Calculated properties

According to HSEsol, AlInSc2O6 in R3 has a theoretical E_g of 5.17 eV. At the revTPSS level, an ultrathin sheet of In6Te2SSe3 shows a theoretical E_g of 1.53 eV.